We ran DFT-PBEsol on SrCdF4 in R-3m and found that its E_form is -3.05 eV/atom.